Crystal & System & Method & Remark & Quadrupole coupling C_Q of ¹¹⁵In [MHz] & Field-gradient asymmetry η \\
\hline
amorphous form of InGaZnO$_4$ & In atom (bonded to 4 O and 1 H; to 5 O without the defect; 2.00 Å from the defect) at an O vacancy holding one H (charge +1; as H on metal; the missing O was bonded to 2 In and 1 Ga; nearest metals Ga at 1.9 Å, In at 2.1 Å, In at 2.7 Å, In at 3.5 Å and In at 3.6 Å) & r²SCAN & such values missed their lab check, which had only other elements; a learned potential made the glass; the sign means little, as η is near 1 & -133 & 0.97 \\